We ran RPBE//r2SCAN+rVV10 on the reaction SiH4(g) + Cl* → SiH3* + HCl(g) (exchange with a surface group; the two bonds swap partners) at a surface Si atom on Si(111) with chlorine termination (A$_{cell}$ = 1.15 nm²) (remark: not checked against measurements) and found that its energy of adsorption of the unreacted species (exothermic taken as negative) is 0.06 eV, its ΔE from infinitely separated reactants to infinitely separated products is 0.76 eV, its reaction energy from isolated reactants to adsorbed products (before desorption) is 0.79 eV and its ΔE$_{des}$ (gaseous product) is -0.04 eV.
We ran r2SCAN+rVV10 on the reaction H(g) + SiH3* → SiH2* + H2(g) (abstraction by a radical) at a surface C atom on otherwise H-covered diamond(111) (a neighbouring C bears H, 0.88 nm² cell) (remark: not checked against measurements) and found that its precursor-state adsorption energy before reaction (negative = bound) is -0.11 eV, its reaction energy after desorption of the gaseous product, relative to the separated reactants is -0.81 eV, its reaction energy from separated reactants to adsorbed products, before desorption is -0.86 eV and its energy required to desorb the gaseous product is 0.04 eV.
When the reaction BH3(g) + H* → BH2* + H2(g) (exchange with a surface group; the two bonds swap partners) at a surface Sn atom next to Ge on Ge(001)-2x1:H (in-plane supercell area 2.56 nm²) is calculated with ωB97M-V//r2SCAN+rVV10 with a CCSD(T) cluster correction (remark: not checked against measurements), the precursor-state adsorption energy before reaction (negative = bound) is -0.71 eV, the reaction energy after desorption of the gaseous product, relative to the separated reactants is 0.06 eV, the reaction energy from separated reactants to adsorbed products, before desorption is 0.05 eV and the energy required to desorb the gaseous product is 0.01 eV.
When the reaction O-AlMeCl* + H2 → O-AlHCl* + CH4 (co-reactant's ligand exchange; following O-H* + AlMe2Cl → O-AlMeCl* + CH4; the grafted Al is bonded to one O and one OH of the surface) on low-cristobalite SiO$_{2}$(101) carrying 4.9 single (Q³) SiOH groups per 100 Å² (A$_{cell}$ = 1.63 nm²) is calculated with RPBE//r2SCAN+rVV10 (remark: not checked against measurements), the energy of adsorption of the unreacted species (exothermic taken as negative) is 0.04 eV, the ΔE from infinitely separated reactants to infinitely separated products is -0.29 eV, the reaction energy from isolated reactants to adsorbed products (before desorption) is -0.22 eV and the ΔE$_{des}$ (gaseous product) is -0.07 eV.